Simulation summary

an individual Cu ad-atom on Cu(100) whose topmost layer has one in four atoms replaced by W was studied in r²SCAN+rVV10 (remark: not checked against measurements; the added element's arrangement is assumed), where its minimum activation energy for surface diffusion by hopping equals 0.527 eV and its barrier for replacement of a surface-layer atom by the adatom (exchange process) equals 0.546 eV.